{"compound": "Rb3PuCl6", "space_group": "P21/c, #14", "method": "r²SCAN+U", "energy of formation [eV per atom]": -2.35}
{"compound": "Ta8Nb3", "space_group": "C2/m, #12", "method": "DFT-r2SCAN", "mean Bader charge (Ta) [e]": -0.04, "mean Bader charge (Nb) [e]": 0.11}
{"compound": "C8H6O2N2S4", "space_group": "P-1, #2", "method": "r²SCAN+rVV10", "energy of formation [eV per atom]": -0.15}
{"compound": "MgP2", "space_group": "P43212, #96", "method": "r²SCAN shifted to the HSE06 gap", "refractive index at long wavelengths": 2.62, "electronic permittivity": 6.86, "refractive index at 589 nm": 2.91, "birefringence at long wavelengths": 0.116, "birefringence at 589 nm": 0.206, "onset of direct absorption at 1 per μm [eV]": 2.34}